## Te3Se4 in C2/m, substitutional Br on the Se site (BrSe) (4-fold site), site fraction 1/20
r²SCAN+D3(BJ) results
lattice constant a: 12.70 Å
cell parameter along the b axis: 3.961 Å
cell length c: 9.239 Å
average bond length at the dopant site (4 nearest neighbors): 3.071 Å
relative change in mean atomic volume: 1.693 %

## manganese(II) nitride in P4/mmm, substitutional Lu on the Mn site (LuMn) (14-fold site), site fraction 1/24
PBEsol results
lattice constant a: 2.832 Å
cell length c: 11.96 Å
average bond length at the dopant site (2 nearest neighbors): 2.132 Å
relative change in mean atomic volume: 4.642 %